- CdGeN<sub>2</sub> (cadmium germanium nitride) in I-42d: r²SCAN cell volume per atom 13.0 Å^3/atom
- Cu<sub>9</sub>AuAl<sub>2</sub> in P-3m1: optB88-vdW (remark: doubtful: it includes the strain energy of another functional's geometry) formation enthalpy -0.11 eV atom⁻¹